Crystal	System	Theory	Remark	Total-energy change from initial to final state [eV]
silicon dangling bond backed by one germanium, one oxygen and one silicon atom near the interface of HfO2/SiO2 on Si0.75Ge0.25(001) strained to the silicon lattice	0.6 Å into the Si0.75Ge0.25 from interface 1, the upper (001) face of Si0.75Ge0.25 against SiO2, total charge 0, reaction: Si• + H2O → Si-OH + H	r2SCAN	one path at one site in one model; the released atom ends up bonded, not free; an end point may not be fully relaxed; the path dips below its start; the products have a lower arrangement; not checked against measurements	-0.26
Si DB backed by three C atoms near the 4H-SiC(0001)/Al2O3 interface	0.8 Å into the 4H-SiC from interface 1, the Si face, (0001), of 4H-SiC against Al2O3, total charge 0, reaction: Si• + NH3 → Si-NH2 + H	LC-ωPBE	one path at one site in one model; an end point may not be fully relaxed; the path dips below its start; not checked against measurements	-0.58